Formula & Symmetry & Case & Method & Isotropic ¹³C hyperfine coupling constant [MHz] & Anisotropic ¹³C HFC A_aniso (A∥ = A_iso + 2A_aniso) [MHz] & net spin within the atom's Voronoi cell [electrons] \\
\hline
4H-SiC & - & (Ge_Si–F_C) defect complex, 4H polytype, charge 0, spin 1/2, on the hexagonal site of Si and the quasi-cubic site of C, about C1 symmetry, nucleus: C with 4 Si at 1.83 to 1.89 Å, 1.83 Å from the atom with the most spin & PBEsol on HSE06 geometries & 24.7 & 2.01 & 0.032 \\
C & Fd-3m & Zn_C, charge -1, spin 1/2, about C3v symmetry, nucleus: C with 3 C at 1.49 to 1.51 Å and 1 Zn at 1.78 Å, 2.93 Å from the atom with the most spin, mean of 3 alike & DD-PBE0 on HSE06 geometries & 5.02 & 6.30 & 0.047 \\